Computed values

r2SCAN meta-GGA gives Ir2 La1 P1 (space group Cmcm) an incompressibility of 180 GPa. r2SCAN meta-GGA gives Ba1 Cu1 Sn2 (space group Cmcm) an incompressibility of 50 GPa.